## cubic LaPb3 (110) contact on orthorhombic LaYO3 (100)
r2SCAN+rVV10 with HSE06 band edges results
remark: this method failed a lab check: a barrier's change between two metals on one substrate
barrier height ΦBn: 2.34 eV
barrier height ΦBp: 4.01 eV

## Fm-3m ThO2(111) on P63/mmc Sc2O2S(0001)
r2SCAN+rVV10 with HSE06 band edges results
valence band offset of ThO2 with respect to Sc2O2S: -1.28 eV
conduction band offset of ThO2 with respect to Sc2O2S: 1.51 eV